[r2SCAN] monoclinic HfO2 [P21/c], Ba on Hf's site next to N on O's site, charge -1, on the O site with 3 Hf at 2.04 to 2.14 Å: Q_Hf (Bader, single atom at r = 2.4 Å from the defect centre) = 2.54 e, Q_Hf (Bader, single atom at r = 2.5 Å from the defect centre) = 2.55 e, q_Bader(O) averaged over 2 atoms 2.7 Å from the defect center = -1.31 e, Q_O (Bader, single atom at r = 2.8 Å from the defect centre) = -0.94 e, O Bader charge averaged over 3 atoms of the type with the lower signed value among 2 types 2.9 Å from the defect center = -1.32 e, Bader charge on a single O atom at 2.9 Å from the defect centre, the higher of 2 distinct values there = -1.28 e